DFT results

r2SCAN gives a Ga atom (bonded to 4 O; 3.88 Å from the defect) at an O vacancy (charge 0; the missing O was bonded to 2 Ga and 1 Zn; nearest metals Ga at 1.7 Å, Ga at 1.8 Å, Zn at 1.9 Å, Zn at 2.9 Å and Zn at 3.6 Å) in underdense amorphous InGaZnO4 of density 5.24 g/cm³ (remark: not checked against measurements; a learned potential made the glass; with the core hole its sign may differ) a Ga 1s XPS binding energy shift (initial-state approximation) referenced to the mean of all Ga sites in the defect-free film of 0.62 eV and a Ga 1s binding energy shift without final-state effects, relative to the same atom in the absence of the defect of 0.69 eV.
r2SCAN predicts that a Ga atom (bonded to 4 O; 3.76 Å from the defect) at interstitial H (charge -1; as a hydroxyl; nearest metals Ga at 2.4 Å, Ga at 2.7 Å, Ga at 2.8 Å, Ga at 2.9 Å and Ga at 3.1 Å) in amorphous Ga2O3 (remark: not checked against measurements; a learned potential made the glass; metals trap two of the electrons, and in HSE06 such forms are almost never as stable as charge +1; without the cell's charged background, about 0.2 eV higher per unit of positive charge; with the core hole its sign may differ) has a Ga 1s XPS binding energy shift (initial-state approximation) referenced to the mean of all Ga sites in the defect-free film of 0.17 eV and a Ga 1s binding energy shift without final-state effects, relative to the same atom in the absence of the defect of 0.07 eV.
r2SCAN predicts that a Ga atom (bonded to 5 O; to 4 O without the defect; 3.47 Å from the defect) at an O vacancy holding one H (charge -1; as H on metal; the missing O was bonded to 2 In, 1 Ga and 1 Zn; nearest metals In at 2.0 Å, In at 2.2 Å, Ga at 2.2 Å, Zn at 2.3 Å and Ga at 3.5 Å) in amorphous multicomponent oxide with In, Ga and Zn cations in a mole ratio of 1:3:2 (remark: not checked against measurements; a learned potential made the glass; metals trap two of the electrons, and in HSE06 such forms are almost never as stable as charge +1; without the cell's charged background, about 0.2 eV higher per unit of positive charge; with the core hole its sign may differ) has a Ga 1s XPS binding energy shift (initial-state approximation) referenced to the mean of all Ga sites in the defect-free film of -0.12 eV and a Ga 1s binding energy shift without final-state effects, relative to the same atom in the absence of the defect of -0.03 eV.